Relaxed structures from a DFT study of an Al vacancy near the interface of pseudomorphic Al0.25Ga0.75N on GaN(0001)

They can include metastable forms and reference structures, such as a clean host or a free molecule. Learned potentials proposed many of the starting structures, and made any amorphous part.

A periodic cell (Al19Ga140N160, charge -1, net moment 2 μB), relaxed in HSE06:
319
Lattice="12.7344 0 0 0 11.0283 0 0 0 25.7721" pbc="T T T"
N 0.001 1.84 0.718
N 3.181 1.837 0.677
N 6.366 1.828 0.715
N 9.553 1.838 0.673
N 1.589 4.593 0.718
N 4.766 4.601 0.723
N 7.967 4.601 0.715
N 11.149 4.594 0.715
N 0.002 7.352 0.671
N 3.182 7.354 0.718
N 6.367 7.353 0.674
N 9.556 7.357 0.716
N 1.593 10.108 0.718
N 4.771 10.103 0.717
N 7.963 10.105 0.715
N 11.144 10.109 0.718
Ga 1.595 0.92 1.337
Ga 4.77 0.918 1.333
Ga 7.966 0.919 1.33
Ga 11.137 0.922 1.334
Ga 3.179 3.668 1.34
Ga 6.371 3.674 1.326
Ga 9.554 3.671 1.33
Ga 12.733 3.675 1.348
Ga 1.586 6.435 1.335
Ga 4.781 6.442 1.338
Ga 7.958 6.439 1.331
Ga 11.148 6.435 1.332
Ga 0 9.184 1.335
Ga 3.183 9.19 1.349
Ga 6.369 9.186 1.333
Ga 9.552 9.191 1.346
N 1.593 0.919 3.297
N 4.772 0.919 3.295
N 7.962 0.92 3.294
N 11.141 0.92 3.296
N 0 3.676 3.304
N 3.182 3.673 3.299
N 6.367 3.676 3.291
N 9.552 3.674 3.294
N 1.59 6.434 3.296
N 4.777 6.436 3.298
N 7.957 6.436 3.294
N 11.145 6.434 3.295
N 0 9.187 3.296
N 3.183 9.19 3.305
N 6.367 9.189 3.295
N 9.551 9.191 3.303
Ga -0.001 1.837 3.929
Ga 3.183 1.837 3.933
Ga 6.367 1.838 3.922
Ga 9.55 1.838 3.93
Ga 1.592 4.595 3.93
Ga 4.777 4.595 3.924
Ga 7.959 4.595 3.921
Ga 11.141 4.596 3.928
Ga -0.001 7.352 3.932
Ga 3.183 7.351 3.93
Ga 6.369 7.353 3.931
Ga 9.551 7.352 3.927
Ga 1.59 10.109 3.93
Ga 4.776 10.109 3.928
Ga 7.958 10.11 3.927
Ga 11.143 10.11 3.928
N 0 1.838 5.888
N 3.183 1.838 5.889
N 6.367 1.838 5.883
N 9.55 1.838 5.887
N 1.591 4.596 5.888
N 4.775 4.595 5.884
N 7.958 4.595 5.883
N 11.142 4.596 5.886
N 0 7.352 5.889
N 3.183 7.352 5.888
N 6.367 7.353 5.888
N 9.551 7.352 5.886
N 1.591 10.109 5.888
N 4.775 10.109 5.887
N 7.958 10.11 5.886
N 11.143 10.11 5.887
Ga 1.591 0.919 6.523
Ga 4.776 0.919 6.52
Ga 7.958 0.919 6.519
Ga 11.142 0.919 6.521
Ga -0.001 3.676 6.522
Ga 3.184 3.677 6.521
Ga 6.367 3.676 6.519
Ga 9.549 3.677 6.52
Ga 1.591 6.433 6.523
Ga 4.775 6.433 6.521
Ga 7.959 6.433 6.52
Ga 11.141 6.433 6.522
Ga -0.001 9.191 6.523
Ga 3.183 9.191 6.522
Ga 6.367 9.191 6.521
Ga 9.55 9.19 6.521
N 1.591 0.919 8.478
N 4.775 0.919 8.476
N 7.958 0.919 8.475
N 11.142 0.919 8.477
N -0.001 3.676 8.48
N 3.183 3.677 8.477
N 6.366 3.677 8.477
N 9.55 3.677 8.475
N 1.591 6.433 8.478
N 4.774 6.433 8.476
N 7.958 6.433 8.475
N 11.141 6.434 8.477
N -0.001 9.191 8.478
N 3.183 9.191 8.48
N 6.366 9.191 8.476
N 9.55 9.191 8.479
Ga -0.001 1.837 9.116
Ga 3.183 1.839 9.113
Ga 6.367 1.837 9.114
Ga 9.55 1.839 9.112
Ga 1.592 4.596 9.116
Ga 4.774 4.596 9.115
Ga 7.959 4.596 9.114
Ga 11.14 4.596 9.115
Ga -0.001 7.353 9.114
Ga 3.183 7.351 9.116
Ga 6.367 7.352 9.112
Ga 9.55 7.351 9.115
Ga 1.59 10.11 9.116
Ga 4.776 10.111 9.115
Ga 7.957 10.111 9.114
Ga 11.143 10.11 9.116
N 3.182 1.839 11.065
N 6.366 1.836 11.068
N 9.55 1.839 11.063
N 12.733 1.836 11.07
N 1.593 4.597 11.071
N 4.772 4.597 11.069
N 7.96 4.597 11.068
N 11.139 4.597 11.069
N 3.183 7.35 11.071
N -0.001 7.353 11.065
N 6.366 7.353 11.064
N 9.55 7.35 11.069
N 1.588 10.111 11.07
N 4.776 10.111 11.069
N 7.956 10.111 11.068
N 11.144 10.111 11.07
Ga 1.592 0.921 11.712
Ga 4.773 0.921 11.712
Ga 7.96 0.921 11.712
Ga 11.139 0.921 11.712
Ga 3.183 3.675 11.713
Ga 6.366 3.677 11.7
Ga 9.549 3.675 11.712
Ga 12.732 3.677 11.701
Ga 1.588 6.435 11.713
Ga 4.777 6.435 11.713
Ga 7.956 6.435 11.712
Ga 11.143 6.435 11.713
Ga 3.183 9.191 11.701
Ga 6.366 9.189 11.711
Ga 9.549 9.191 11.701
Ga 12.733 9.188 11.714
N 6.366 3.677 13.642
N 12.732 3.676 13.645
N 3.182 9.191 13.645
N 9.549 9.191 13.644
N 1.619 0.937 13.668
N 4.744 0.937 13.666
N 7.987 0.938 13.666
N 11.111 0.937 13.668
N 3.182 3.643 13.669
N 9.549 3.642 13.666
N 1.559 6.451 13.669
N 4.804 6.451 13.669
N 7.928 6.452 13.666
N 11.171 6.451 13.668
N 6.366 9.157 13.666
N 12.732 9.156 13.67
Al 3.182 1.837 14.275
Ga 6.366 1.841 14.293
Al 9.549 1.839 14.277
Ga 12.732 1.841 14.293
Ga 1.587 4.595 14.291
Ga 4.778 4.594 14.294
Ga 7.955 4.595 14.293
Ga 11.141 4.595 14.293
Ga 3.182 7.355 14.291
Al 6.367 7.355 14.276
Ga 9.549 7.355 14.294
Al 12.732 7.352 14.279
Ga 1.592 10.109 14.293
Ga 4.773 10.109 14.293
Ga 7.959 10.11 14.293
Ga 11.138 10.109 14.294
N 3.18 1.836 16.162
N 9.55 1.839 16.163
N 6.366 1.875 16.239
N 12.732 1.873 16.243
N 1.558 4.579 16.241
N 4.806 4.578 16.245
N 7.927 4.579 16.239
N 11.171 4.579 16.241
N 3.18 7.389 16.241
N 6.367 7.357 16.163
N 9.55 7.389 16.241
N 12.732 7.352 16.17
N 1.619 10.092 16.244
N 4.744 10.092 16.241
N 7.988 10.093 16.241
N 11.111 10.093 16.244
Ga 3.18 3.664 16.846
Al 12.729 3.677 16.85
Ga 4.785 6.444 16.847
Al 3.184 9.193 16.849
Ga 1.597 0.924 16.854
Ga 4.769 0.926 16.859
Ga 7.964 0.927 16.861
Ga 11.129 0.926 16.856
Al 6.373 3.674 16.859
Ga 9.546 3.668 16.861
Ga 1.583 6.437 16.855
Ga 7.949 6.437 16.86
Ga 11.145 6.437 16.859
Ga 6.367 9.185 16.858
Al 9.547 9.191 16.852
Ga 12.731 9.182 16.855
N 6.371 3.675 18.742
N 12.732 3.675 18.737
N 3.18 9.19 18.736
N 9.55 9.193 18.737
N 1.618 0.935 18.806
N 4.731 0.939 18.795
N 7.996 0.943 18.797
N 11.11 0.937 18.807
N 3.177 3.633 18.794
N 9.551 3.634 18.797
N 1.559 6.449 18.808
N 4.81 6.462 18.795
N 7.921 6.463 18.796
N 11.172 6.45 18.809
N 12.732 9.15 18.808
N 6.365 9.163 18.808
Al 3.185 1.833 19.409
Al 9.544 1.843 19.416
Ga 12.73 1.846 19.415
Ga 1.584 4.585 19.412
Ga 4.799 4.583 19.369
Ga 11.136 4.586 19.425
Al 12.73 7.348 19.415
Ga 3.186 7.36 19.412
Al 6.373 7.359 19.411
Ga 9.542 7.36 19.425
Ga 1.597 10.103 19.412
Ga 4.768 10.116 19.424
Ga 7.967 10.12 19.425
Ga 11.131 10.106 19.416
Ga 6.365 1.853 19.483
Ga 7.945 4.593 19.483
N 6.347 1.702 21.347
N 3.171 1.821 21.301
N 9.555 1.839 21.303
N 4.547 4.728 21.28
N 8.069 4.683 21.347
N 0.004 7.35 21.304
N 6.376 7.369 21.302
N 0.002 1.871 21.373
N 1.549 4.569 21.372
N 11.204 4.572 21.375
N 3.167 7.393 21.372
N 9.582 7.425 21.375
N 1.615 10.086 21.371
N 4.717 10.053 21.375
N 8.014 10.075 21.376
N 11.122 10.102 21.373
Ga 1.593 0.913 21.971
Ga 4.786 0.914 21.962
Ga 7.938 0.947 21.957
Ga 11.125 0.933 21.97
Ga 3.145 3.621 21.989
Ga 9.518 3.684 21.957
Al 12.729 3.669 21.974
Ga 1.582 6.428 21.97
Ga 7.971 6.432 21.96
Ga 11.143 6.428 21.962
Ga 4.801 6.5 21.987
Al 3.171 9.187 21.974
Ga 6.376 9.202 21.961
Al 9.564 9.2 21.975
Ga 12.729 9.178 21.971
N 1.624 0.936 23.936
N 4.726 0.923 23.939
N 8.004 0.931 23.936
N 11.111 0.94 23.936
N 3.175 3.628 23.939
N 9.565 3.634 23.936
N 0.004 3.67 23.874
N 1.558 6.447 23.934
N 4.809 6.466 23.938
N 7.934 6.474 23.938
N 11.181 6.45 23.932
N 0 9.148 23.935
N 3.174 9.186 23.874
N 6.368 9.154 23.933
N 9.561 9.195 23.876
N 6.364 3.679 24.154
Ga -0.001 1.84 24.531
Al 3.185 1.827 24.546
Ga 6.366 1.787 24.506
Al 9.549 1.84 24.536
Ga 1.579 4.59 24.534
Ga 4.733 4.621 24.532
Ga 8.003 4.623 24.505
Ga 11.15 4.59 24.523
Al 12.733 7.35 24.537
Ga 3.175 7.361 24.533
Al 6.378 7.359 24.541
Ga 9.56 7.364 24.525
Ga 1.592 10.106 24.532
Ga 4.768 10.098 24.526
Ga 7.969 10.105 24.522
Ga 11.142 10.111 24.53

A periodic cell (Al19Ga140N160, charge -2, net moment 1 μB), relaxed in HSE06:
319
Lattice="12.7344 0 0 0 11.0283 0 0 0 25.7721" pbc="T T T"
N 3.178 1.838 0.685
N 6.363 1.813 0.736
N 9.55 1.839 0.678
N 12.732 1.841 0.724
N 1.581 4.595 0.728
N 7.979 4.611 0.735
N 11.147 4.596 0.721
N 3.175 7.36 0.727
N 6.364 7.355 0.682
N 9.555 7.361 0.722
N 12.733 7.354 0.677
N 1.589 10.111 0.724
N 4.767 10.102 0.723
N 7.962 10.105 0.721
N 11.142 10.112 0.724
N 4.742 4.614 0.752
Ga 1.594 0.924 1.336
Ga 4.774 0.92 1.332
Ga 7.956 0.922 1.328
Ga 11.132 0.926 1.333
Ga 3.179 3.674 1.342
Ga 6.365 3.677 1.272
Ga 9.545 3.677 1.328
Ga 12.728 3.678 1.348
Ga 1.584 6.436 1.336
Ga 4.775 6.44 1.34
Ga 7.957 6.434 1.33
Ga 11.143 6.435 1.33
Ga 3.181 9.193 1.349
Ga 6.366 9.187 1.33
Ga 9.549 9.192 1.343
Ga 12.731 9.186 1.334
N 1.589 0.92 3.303
N 4.766 0.918 3.304
N 7.963 0.919 3.302
N 11.14 0.921 3.3
N 3.175 3.672 3.31
N 6.364 3.678 3.282
N 9.553 3.673 3.302
N 12.731 3.677 3.31
N 1.587 6.435 3.303
N 4.774 6.443 3.309
N 7.955 6.442 3.303
N 11.143 6.435 3.299
N 3.179 9.192 3.31
N 6.365 9.192 3.3
N 9.55 9.192 3.307
N 12.732 9.188 3.3
Ga 3.181 1.838 3.932
Ga 6.365 1.846 3.907
Ga 9.548 1.84 3.928
Ga 12.731 1.838 3.927
Ga 1.589 4.596 3.93
Ga 4.779 4.594 3.909
Ga 7.951 4.594 3.906
Ga 11.137 4.596 3.926
Ga 3.181 7.353 3.93
Ga 6.367 7.356 3.93
Ga 9.548 7.353 3.925
Ga 12.731 7.352 3.931
Ga 1.588 10.111 3.928
Ga 4.774 10.112 3.927
Ga 7.957 10.113 3.924
Ga 11.141 10.111 3.926
N 3.18 1.838 5.894
N 6.365 1.839 5.88
N 9.55 1.839 5.891
N 12.732 1.839 5.891
N 1.589 4.597 5.893
N 4.773 4.596 5.882
N 7.957 4.596 5.88
N 11.141 4.597 5.89
N 3.18 7.353 5.893
N 6.366 7.354 5.893
N 9.55 7.353 5.889
N 12.732 7.354 5.892
N 1.589 10.11 5.891
N 4.774 10.109 5.891
N 7.957 10.11 5.889
N 11.142 10.111 5.889
Ga 1.589 0.92 6.521
Ga 4.776 0.921 6.515
Ga 7.955 0.921 6.513
Ga 11.14 0.92 6.519
Ga 3.184 3.679 6.516
Ga 6.365 3.677 6.51
Ga 9.546 3.679 6.514
Ga 12.732 3.677 6.52
Ga 1.59 6.434 6.521
Ga 4.774 6.432 6.515
Ga 7.958 6.432 6.514
Ga 11.14 6.434 6.52
Ga 3.182 9.191 6.521
Ga 6.366 9.191 6.519
Ga 9.549 9.191 6.518
Ga 12.732 9.192 6.52
N 1.59 0.919 8.479
N 4.774 0.92 8.475
N 7.957 0.92 8.474
N 11.142 0.919 8.478
N 3.182 3.678 8.476
N 6.366 3.677 8.475
N 9.549 3.678 8.474
N 12.733 3.677 8.481
N 1.59 6.434 8.479
N 4.773 6.434 8.475
N 7.958 6.434 8.474
N 11.141 6.434 8.478
N 3.182 9.191 8.481
N 6.366 9.191 8.477
N 9.55 9.191 8.479
N 12.733 9.191 8.478
Ga 3.183 1.839 9.109
Ga 6.366 1.838 9.109
Ga 9.549 1.839 9.108
Ga 12.733 1.837 9.114
Ga 1.592 4.596 9.113
Ga 4.774 4.596 9.11
Ga 7.958 4.596 9.109
Ga 11.139 4.596 9.112
Ga 3.183 7.351 9.113
Ga 6.366 7.352 9.108
Ga 9.549 7.351 9.112
Ga 12.733 7.353 9.112
Ga 1.589 10.11 9.115
Ga 4.775 10.111 9.112
Ga 7.957 10.112 9.111
Ga 11.142 10.11 9.114
N -0.001 1.836 11.069
N 3.182 1.839 11.062
N 6.366 1.836 11.065
N 9.55 1.838 11.06
N 1.593 4.597 11.069
N 4.772 4.597 11.066
N 7.961 4.597 11.065
N 11.14 4.597 11.068
N 3.183 7.35 11.069
N -0.001 7.353 11.065
N 6.366 7.352 11.061
N 9.55 7.35 11.067
N 1.588 10.111 11.07
N 4.776 10.111 11.067
N 7.956 10.111 11.066
N 11.145 10.111 11.069
Ga 1.593 0.92 11.711
Ga 4.773 0.921 11.709
Ga 7.96 0.921 11.708
Ga 11.14 0.92 11.71
Ga -0.001 3.676 11.7
Ga 3.183 3.675 11.71
Ga 6.367 3.677 11.697
Ga 9.55 3.675 11.709
Ga 1.589 6.435 11.712
Ga 4.777 6.434 11.71
Ga 7.956 6.435 11.709
Ga 11.144 6.435 11.711
Ga -0.001 9.188 11.714
Ga 3.183 9.191 11.7
Ga 6.367 9.189 11.708
Ga 9.55 9.191 11.699
N 0 3.676 13.642
N 6.367 3.677 13.637
N 3.182 9.19 13.642
N 9.551 9.191 13.64
N 1.62 0.935 13.665
N 4.745 0.936 13.662
N 7.989 0.936 13.661
N 11.114 0.935 13.664
N 3.183 3.642 13.665
N 9.551 3.642 13.662
N 1.56 6.451 13.667
N 4.805 6.451 13.665
N 7.929 6.452 13.662
N 11.173 6.451 13.665
N -0.001 9.155 13.669
N 6.367 9.157 13.66
Ga -0.001 1.84 14.294
Al 3.183 1.837 14.274
Ga 6.368 1.841 14.291
Al 9.551 1.838 14.273
Ga 1.589 4.594 14.293
Ga 4.779 4.594 14.293
Ga 7.957 4.594 14.291
Ga 11.144 4.595 14.293
Al -0.001 7.352 14.281
Ga 3.183 7.354 14.293
Al 6.368 7.355 14.274
Ga 9.551 7.355 14.293
Ga 1.593 10.108 14.295
Ga 4.774 10.108 14.292
Ga 7.96 10.108 14.292
Ga 11.139 10.108 14.295
N 3.18 1.837 16.157
N 9.555 1.836 16.154
N 0 1.873 16.242
N 6.368 1.872 16.232
N 1.56 4.578 16.24
N 4.808 4.577 16.24
N 7.93 4.578 16.232
N 11.176 4.579 16.237
N 0 7.351 16.17
N 3.181 7.388 16.24
N 6.367 7.357 16.157
N 9.554 7.388 16.236
N 1.621 10.091 16.244
N 4.745 10.089 16.236
N 7.99 10.089 16.235
N 11.113 10.091 16.242
Ga 3.183 3.663 16.85
Ga 1.6 0.924 16.859
Ga 4.768 0.924 16.856
Ga 7.97 0.924 16.857
Ga 11.131 0.925 16.86
Al 6.375 3.672 16.857
Ga 9.551 3.665 16.856
Al 12.732 3.676 16.855
Ga 1.585 6.436 16.861
Ga 4.787 6.442 16.85
Ga 7.951 6.439 16.857
Ga 11.146 6.435 16.864
Al 3.186 9.191 16.855
Ga 6.369 9.184 16.863
Al 9.549 9.19 16.856
Ga 12.733 9.18 16.861
N 0.002 3.674 18.738
N 6.376 3.673 18.733
N 3.182 9.187 18.738
N 9.553 9.191 18.736
N 1.621 0.935 18.808
N 4.726 0.935 18.784
N 8.007 0.937 18.783
N 11.115 0.935 18.807
N 3.182 3.632 18.793
N 9.561 3.628 18.783
N 1.561 6.447 18.811
N 11.173 6.448 18.81
N 4.812 6.46 18.793
N 7.922 6.47 18.784
N 0 9.148 18.81
N 6.366 9.163 18.808
Al 3.189 1.833 19.416
Al 9.546 1.842 19.418
Ga 12.733 1.846 19.423
Ga 1.589 4.582 19.423
Ga 4.808 4.579 19.375
Ga 11.136 4.582 19.435
Al 12.732 7.345 19.422
Ga 3.19 7.358 19.424
Al 6.375 7.358 19.417
Ga 9.54 7.358 19.435
Ga 1.6 10.101 19.42
Ga 4.77 10.118 19.434
Ga 7.969 10.121 19.435
Ga 11.131 10.104 19.424
Ga 6.37 1.842 19.469
Ga 7.958 4.595 19.469
N 6.351 1.656 21.307
N 3.174 1.823 21.303
N 9.557 1.838 21.301
N 4.54 4.733 21.278
N 8.112 4.703 21.307
N 0.006 7.349 21.308
N 6.375 7.366 21.303
N 0.004 1.871 21.378
N 1.554 4.566 21.377
N 11.213 4.569 21.378
N 3.168 7.391 21.377
N 9.586 7.428 21.378
N 4.715 10.049 21.379
N 1.616 10.086 21.376
N 8.019 10.069 21.379
N 11.124 10.103 21.378
Ga 1.599 0.915 21.98
Ga 4.795 0.919 21.974
Ga 11.123 0.936 21.978
Ga 7.934 0.951 21.967
Ga 3.155 3.621 22.011
Al -0.001 3.67 21.984
Ga 9.511 3.685 21.968
Ga 1.584 6.426 21.979
Ga 7.968 6.421 21.971
Ga 11.141 6.424 21.968
Ga 4.806 6.494 22.008
Al 3.173 9.184 21.985
Ga 6.377 9.2 21.968
Al 9.564 9.199 21.984
Ga 12.73 9.177 21.978
N 1.622 0.937 23.942
N 4.726 0.927 23.943
N 7.996 0.937 23.94
N 11.108 0.942 23.942
N 9.555 3.637 23.939
N 0 3.674 23.882
N 1.555 6.449 23.942
N 4.804 6.469 23.95
N 7.929 6.472 23.941
N 11.178 6.452 23.937
N 12.732 9.15 23.941
N 3.173 9.187 23.882
N 6.366 9.155 23.938
N 9.557 9.196 23.884
N 3.17 3.631 23.951
N 6.347 3.688 24.089
Al 3.19 1.833 24.549
Al 9.537 1.847 24.535
Ga 12.73 1.844 24.534
Ga 6.361 1.88 24.489
Ga 1.585 4.589 24.54
Ga 4.799 4.583 24.53
Ga 7.919 4.582 24.488
Ga 11.133 4.589 24.525
Al 12.729 7.349 24.541
Ga 3.181 7.356 24.539
Al 6.375 7.354 24.544
Ga 9.546 7.357 24.527
Ga 1.593 10.107 24.535
Ga 4.771 10.111 24.527
Ga 7.961 10.12 24.524
Ga 11.136 10.113 24.534

A periodic cell (Al19Ga140N160, charge -3), relaxed in HSE06:
319
Lattice="12.7344 0 0 0 11.0283 0 0 0 25.7721" pbc="T T T"
N -0.001 1.84 0.728
N 3.179 1.837 0.683
N 6.366 1.798 0.747
N 9.553 1.837 0.683
N 1.581 4.595 0.726
N 4.739 4.617 0.747
N 7.993 4.617 0.747
N 11.151 4.595 0.725
N -0.001 7.354 0.677
N 3.174 7.361 0.724
N 6.366 7.355 0.68
N 9.558 7.361 0.724
N 1.589 10.111 0.727
N 4.767 10.1 0.724
N 7.965 10.1 0.724
N 11.143 10.111 0.727
Ga 6.366 3.677 1.228
Ga 1.598 0.925 1.331
Ga 4.773 0.917 1.328
Ga 7.959 0.917 1.328
Ga 11.134 0.925 1.331
Ga 3.182 3.676 1.329
Ga 9.55 3.676 1.329
Ga 12.733 3.679 1.343
Ga 1.587 6.434 1.326
Ga 4.774 6.437 1.327
Ga 7.957 6.437 1.327
Ga 11.145 6.434 1.326
Ga 3.181 9.19 1.341
Ga 6.366 9.184 1.323
Ga 9.551 9.19 1.341
Ga 12.733 9.185 1.33
N 1.59 0.919 3.303
N 4.765 0.917 3.306
N 7.967 0.917 3.306
N 11.142 0.919 3.303
N 3.175 3.671 3.307
N 6.366 3.677 3.269
N 9.556 3.671 3.307
N 12.733 3.676 3.311
N 1.587 6.435 3.301
N 4.775 6.443 3.306
N 7.957 6.443 3.306
N 11.144 6.435 3.301
N 3.179 9.191 3.31
N 6.366 9.192 3.3
N 9.552 9.191 3.309
N 12.733 9.187 3.301
Ga -0.001 1.838 3.924
Ga 3.182 1.838 3.927
Ga 6.366 1.849 3.895
Ga 9.55 1.838 3.927
Ga 1.592 4.596 3.924
Ga 4.783 4.591 3.895
Ga 7.949 4.591 3.895
Ga 11.14 4.595 3.924
Ga -0.001 7.351 3.926
Ga 3.183 7.352 3.923
Ga 6.366 7.355 3.924
Ga 9.549 7.351 3.923
Ga 1.59 10.11 3.923
Ga 4.775 10.111 3.922
Ga 7.957 10.111 3.922
Ga 11.142 10.11 3.923
N -0.001 1.838 5.891
N 3.181 1.838 5.893
N 6.366 1.839 5.876
N 9.552 1.838 5.893
N 1.59 4.597 5.891
N 4.774 4.596 5.877
N 7.958 4.596 5.877
N 11.142 4.597 5.891
N -0.001 7.353 5.891
N 3.18 7.353 5.89
N 6.366 7.354 5.891
N 9.552 7.353 5.89
N 1.59 10.11 5.89
N 4.774 10.108 5.89
N 7.958 10.108 5.89
N 11.143 10.11 5.89
Ga 1.591 0.92 6.518
Ga 4.777 0.921 6.509
Ga 7.954 0.921 6.509
Ga 11.141 0.92 6.518
Ga 3.186 3.679 6.51
Ga 6.366 3.677 6.504
Ga 9.546 3.679 6.51
Ga 12.733 3.677 6.518
Ga 1.591 6.434 6.518
Ga 4.774 6.43 6.509
Ga 7.958 6.43 6.509
Ga 11.141 6.434 6.518
Ga -0.001 9.191 6.518
Ga 3.183 9.191 6.517
Ga 6.366 9.191 6.516
Ga 9.549 9.191 6.517
N 1.59 0.919 8.477
N 4.775 0.92 8.471
N 7.957 0.92 8.471
N 11.142 0.919 8.477
N 3.182 3.678 8.472
N 6.366 3.677 8.471
N 9.549 3.678 8.472
N 12.733 3.676 8.479
N 1.59 6.434 8.477
N 4.773 6.433 8.471
N 7.958 6.433 8.471
N 11.142 6.434 8.477
N 3.182 9.191 8.478
N 6.366 9.191 8.476
N 9.55 9.191 8.478
N 12.733 9.191 8.477
Ga -0.001 1.837 9.113
Ga 3.184 1.839 9.107
Ga 6.366 1.839 9.107
Ga 9.549 1.839 9.107
Ga 1.593 4.596 9.111
Ga 4.774 4.596 9.107
Ga 7.958 4.596 9.107
Ga 11.139 4.596 9.111
Ga -0.001 7.353 9.112
Ga 3.183 7.351 9.111
Ga 6.366 7.352 9.105
Ga 9.549 7.351 9.111
Ga 1.589 10.11 9.114
Ga 4.775 10.112 9.11
Ga 7.957 10.112 9.11
Ga 11.143 10.11 9.114
N -0.001 1.836 11.066
N 3.182 1.839 11.058
N 6.366 1.836 11.061
N 9.55 1.839 11.058
N 1.593 4.598 11.065
N 4.772 4.597 11.062
N 7.96 4.597 11.062
N 11.139 4.598 11.065
N -0.001 7.353 11.062
N 3.182 7.35 11.065
N 6.366 7.353 11.057
N 9.55 7.35 11.065
N 1.588 10.111 11.067
N 4.776 10.112 11.064
N 7.956 10.112 11.064
N 11.145 10.111 11.067
Ga 1.593 0.921 11.712
Ga 4.773 0.921 11.71
Ga 7.959 0.921 11.71
Ga 11.139 0.921 11.712
Ga -0.001 3.677 11.701
Ga 3.183 3.675 11.71
Ga 6.366 3.677 11.697
Ga 9.549 3.675 11.71
Ga 1.589 6.435 11.713
Ga 4.776 6.435 11.71
Ga 7.956 6.435 11.71
Ga 11.143 6.435 11.713
Ga -0.001 9.188 11.716
Ga 3.183 9.191 11.701
Ga 6.366 9.189 11.709
Ga 9.549 9.191 11.701
N 6.366 3.677 13.633
N 12.733 3.676 13.639
N 3.182 9.191 13.639
N 9.55 9.191 13.639
N 1.619 0.936 13.662
N 4.744 0.937 13.659
N 7.988 0.937 13.659
N 11.113 0.936 13.662
N 3.182 3.642 13.66
N 9.55 3.642 13.66
N 1.559 6.452 13.664
N 4.804 6.452 13.66
N 7.928 6.452 13.66
N 11.172 6.452 13.664
N 6.366 9.157 13.658
N 12.733 9.155 13.668
Ga -0.001 1.841 14.298
Al 3.183 1.839 14.276
Ga 6.366 1.843 14.296
Al 9.55 1.839 14.276
Ga 1.589 4.595 14.298
Ga 4.778 4.595 14.297
Ga 7.954 4.595 14.297
Ga 11.143 4.595 14.298
Al -0.001 7.351 14.286
Ga 3.183 7.355 14.298
Al 6.366 7.355 14.277
Ga 9.549 7.355 14.298
Ga 1.593 10.109 14.3
Ga 4.773 10.109 14.297
Ga 7.959 10.109 14.297
Ga 11.139 10.108 14.3
N 3.179 1.837 16.153
N 9.553 1.837 16.153
N -0.001 1.874 16.241
N 6.366 1.875 16.232
N 1.558 4.579 16.236
N 4.805 4.579 16.232
N 7.927 4.579 16.232
N 11.173 4.579 16.236
N -0.001 7.351 16.17
N 3.179 7.389 16.237
N 6.366 7.359 16.154
N 9.553 7.389 16.237
N 1.62 10.092 16.243
N 4.743 10.09 16.235
N 7.989 10.091 16.235
N 11.112 10.092 16.243
Ga 1.602 0.927 16.866
Ga 4.766 0.926 16.864
Ga 7.966 0.927 16.864
Ga 11.13 0.927 16.866
Ga 3.185 3.666 16.865
Al 6.366 3.677 16.873
Ga 9.547 3.666 16.865
Al 12.733 3.679 16.862
Ga 1.586 6.435 16.871
Ga 4.786 6.44 16.866
Ga 7.946 6.439 16.865
Ga 11.146 6.436 16.871
Ga -0.001 9.18 16.868
Al 3.185 9.19 16.862
Ga 6.366 9.183 16.87
Al 9.546 9.19 16.862
N 6.366 3.678 18.735
N 12.733 3.676 18.738
N 3.18 9.191 18.739
N 9.552 9.191 18.739
N 1.617 0.934 18.808
N 4.725 0.938 18.785
N 8.007 0.938 18.785
N 11.114 0.934 18.808
N 3.174 3.627 18.786
N 9.558 3.627 18.786
N 1.561 6.448 18.812
N 11.171 6.448 18.812
N 4.813 6.471 18.787
N 7.919 6.471 18.787
N 12.733 9.148 18.812
N 6.366 9.168 18.81
Al 3.188 1.842 19.422
Al 9.544 1.842 19.422
Ga -0.001 1.85 19.427
Ga 1.598 4.58 19.442
Ga 11.134 4.58 19.442
Al -0.001 7.343 19.428
Ga 3.197 7.354 19.442
Al 6.366 7.357 19.424
Ga 9.535 7.354 19.442
Ga 1.602 10.103 19.428
Ga 4.767 10.123 19.442
Ga 7.965 10.123 19.442
Ga 11.13 10.102 19.428
Ga 6.366 1.86 19.479
Ga 4.793 4.589 19.48
Ga 7.939 4.589 19.48
N 6.366 1.63 21.309
N 3.172 1.833 21.305
N 9.56 1.833 21.305
N 4.596 4.705 21.309
N 8.136 4.704 21.309
N -0.001 7.351 21.312
N 6.366 7.367 21.305
N -0.001 1.871 21.381
N 1.522 4.566 21.383
N 11.21 4.566 21.383
N 3.149 7.425 21.383
N 9.583 7.424 21.383
N 1.61 10.101 21.381
N 4.711 10.058 21.384
N 8.021 10.058 21.383
N 11.122 10.101 21.381
Ga 1.606 0.934 21.979
Ga 4.792 0.936 21.968
Ga 7.94 0.936 21.968
Ga 11.126 0.934 21.979
Ga 3.214 3.683 21.969
Ga 9.518 3.683 21.969
Al 12.733 3.673 21.986
Ga 1.593 6.421 21.967
Ga 4.782 6.416 21.966
Ga 7.949 6.416 21.966
Ga 11.139 6.421 21.967
Ga -0.001 9.177 21.977
Al 3.168 9.192 21.985
Ga 6.366 9.19 21.965
Al 9.564 9.192 21.985
N 1.622 0.94 23.947
N 4.728 0.929 23.945
N 8.004 0.929 23.945
N 11.11 0.939 23.947
N 3.169 3.633 23.945
N 9.562 3.633 23.945
N 12.733 3.672 23.888
N 1.554 6.45 23.941
N 4.803 6.471 23.944
N 7.929 6.47 23.944
N 11.178 6.45 23.941
N 12.733 9.15 23.944
N 3.171 9.193 23.887
N 6.366 9.155 23.941
N 9.56 9.193 23.887
N 6.366 3.677 24.177
Ga -0.001 1.844 24.532
Al 3.192 1.844 24.537
Al 9.54 1.844 24.537
Ga 6.366 1.865 24.492
Ga 1.594 4.587 24.525
Ga 4.798 4.585 24.491
Ga 7.933 4.585 24.492
Ga 11.138 4.587 24.525
Al -0.001 7.347 24.535
Al 6.366 7.349 24.531
Ga 3.187 7.353 24.523
Ga 9.545 7.353 24.523
Ga 1.594 10.11 24.532
Ga 4.771 10.113 24.521
Ga 7.961 10.113 24.521
Ga 11.137 10.11 24.532
